Calculated properties

hexagonal GaN, indium-on-gallium substitution neighboring a fluorine-on-nitrogen substitution, charge +1, spin 1/2, about Cs symmetry, nucleus: Ga with 4 N at 1.93 to 1.97 Å, 5.52 Å from the atom with the most spin, mean of 2 alike / PBEsol on HSE06 geometries (remark: this charge is never the stable one) / nuclear quadrupole coupling constant (NQCC) of gallium-69: 8.32 MHz / atomic spin population (Voronoi partitioning): 0.003 electrons
monoclinic Ga2O3, titanium-on-gallium substitution neighboring an aluminum-on-gallium substitution, charge 0, spin 1/2, on the Ga site with 6 O at a mean 2.00 Å and the Ga site with 6 O at a mean 2.00 Å, about C1 symmetry, nucleus: Ga with 4 O at 1.83 to 1.87 Å, 3.44 Å from the atom with the most spin / PBEsol on HSE06 geometries / nuclear quadrupole coupling constant (NQCC) of gallium-69: 15.4 MHz / atomic spin population (Voronoi partitioning): 0.001 electrons